With r²SCAN with HSE06 band edges, we obtain for crystalline Be on top of ZrO2, interfacial oxygen 4.5 nm⁻² (remark: a learned potential made the glass; doubtful) a hole barrier of 4.121 eV.
Calculations on crystalline VN on top of HfO2, interfacial oxygen 7 nm⁻² with r²SCAN with HSE06 band edges (remark: a learned potential made the glass; doubtful) yield a hole barrier of 3.846 eV.
Calculations on largely disordered HfPb on amorphous Al2O3 with 4.5 O/nm² between them with r²SCAN with HSE06 band edges (remark: a learned potential made the glass; doubtful) yield a hole barrier of 4.377 eV.
Calculations on the Hf0.6Ga0.4O1.54N0.17–GaN interface with r²SCAN with hybrid band edges (remark: a learned potential made the glass) yield a hole barrier of 0.491 eV.
Calculations on RhTa on top of Al2O3 with r²SCAN with HSE06 band edges (remark: a learned potential made the glass; doubtful) yield a hole barrier of 4.36 eV.
Calculations on the Be0.7Hf0.3O1.3–4H-SiC interface with r²SCAN with hybrid band edges (remark: a learned potential made the glass) yield a hole barrier of 2.67 eV.
Calculations on crystalline HfTiC2 on top of Al2O3, interfacial oxygen 2 nm⁻² with r²SCAN with HSE06 band edges (remark: a learned potential made the glass; doubtful) yield a hole barrier of 4.49 eV.
With r²SCAN with hybrid band edges, we obtain for amorphous Al2Si2O7 on GaN (remark: a learned potential made the glass) a hole barrier of 1.683 eV.
Calculations on largely disordered CaNb on amorphous Al2O3 with 4.5 O/nm² between them with r²SCAN with HSE06 band edges (remark: a learned potential made the glass; doubtful) yield a hole barrier of 5.176 eV.
With r²SCAN with HSE06 band edges, we obtain for LuNi on top of HfO2 (remark: a learned potential made the glass; doubtful) a hole barrier of 4.363 eV.
With r²SCAN with HSE06 band edges, we obtain for largely disordered Hf3Pt on top of HfO2, interfacial oxygen 7 nm⁻² (remark: a learned potential made the glass; doubtful) a hole barrier of 4.593 eV.
With r²SCAN with HSE06 band edges, we obtain for crystalline TaTiC2 on top of ZrO2 (remark: a learned potential made the glass; doubtful) a hole barrier of 3.908 eV.
With r²SCAN with hybrid band edges, we obtain for the Al0.7Ca0.3O1.35–4H-SiC interface (remark: a learned potential made the glass) a hole barrier of 2.831 eV.
With r²SCAN with HSE06 band edges, we obtain for crystalline W3HfC4 on top of HfO2, interfacial oxygen 4.5 nm⁻² (remark: a learned potential made the glass; doubtful) a hole barrier of 3.84 eV.
Calculations on largely disordered AlZn on amorphous ZrO2 with 7 O/nm² between them with r²SCAN with HSE06 band edges (remark: a learned potential made the glass; doubtful) yield a hole barrier of 4.189 eV.
With r²SCAN with hybrid band edges, we obtain for amorphous Hf0.9Si0.1O2 on GaN (remark: a learned potential made the glass) a hole barrier of 1.184 eV.
With r²SCAN with HSE06 band edges, we obtain for AlPt on top of Al2O3 (remark: a learned potential made the glass; doubtful) a hole barrier of 4.08 eV.
With r²SCAN with hybrid band edges, we obtain for amorphous Sr0.6Be0.4O1 on GaN (remark: a learned potential made the glass) a hole barrier of 0.966 eV.
With r²SCAN with HSE06 band edges, we obtain for La3Pt on top of Al2O3 (remark: a learned potential made the glass; doubtful) a hole barrier of 4.957 eV.
With r²SCAN with hybrid band edges, we obtain for the Tb2Ti2O7–GaN interface (remark: a learned potential made the glass; 4f levels left out) a hole barrier of 1.137 eV.
With r²SCAN with hybrid band edges, we obtain for amorphous Zr0.6Zn0.4O1.6 on GaN (remark: a learned potential made the glass) a hole barrier of 0.872 eV.
Calculations on the Al0.5Ti0.5O1.07N0.46–GaN interface with r²SCAN with hybrid band edges (remark: a learned potential made the glass) yield a hole barrier of 0.315 eV.
With r²SCAN with HSE06 band edges, we obtain for largely disordered AlAu on top of HfO2, interfacial oxygen 4.5 nm⁻² (remark: a learned potential made the glass; doubtful) a hole barrier of 4.124 eV.
Calculations on crystalline HfTiN2 on top of HfSiO4 with r²SCAN with HSE06 band edges (remark: a learned potential made the glass; doubtful) yield a hole barrier of 4.904 eV.
Calculations on AlHf on top of HfO2 with r²SCAN with HSE06 band edges (remark: a learned potential made the glass; doubtful) yield a hole barrier of 4.311 eV.
Calculations on CoIn on amorphous HfO2 with r²SCAN with HSE06 band edges (remark: a learned potential made the glass; doubtful) yield a hole barrier of 3.835 eV.
Calculations on the La0.8P0.2O1.7–4H-SiC interface with r²SCAN with hybrid band edges (remark: a learned potential made the glass) yield a hole barrier of 1.555 eV.
Calculations on the Si0.7Ta0.3O1.31N0.56–GaN interface with r²SCAN with hybrid band edges (remark: a learned potential made the glass) yield a hole barrier of 0.478 eV.
Calculations on largely disordered Pb on top of ZrO2 with r²SCAN with HSE06 band edges (remark: a learned potential made the glass; doubtful) yield a hole barrier of 3.89 eV.
With r²SCAN with HSE06 band edges, we obtain for crystalline TiWN2 on top of HfO2, interfacial oxygen 4.5 nm⁻² (remark: a learned potential made the glass; doubtful) a hole barrier of 3.26 eV.
Calculations on crystalline Zr3TaC4 on amorphous Al2O3 with 4.5 O/nm² between them with r²SCAN with HSE06 band edges (remark: a learned potential made the glass; doubtful) yield a hole barrier of 4.68 eV.
With r²SCAN with hybrid band edges, we obtain for the P0.8Al0.2O2.3–GaN interface (remark: a learned potential made the glass) a hole barrier of 1.185 eV.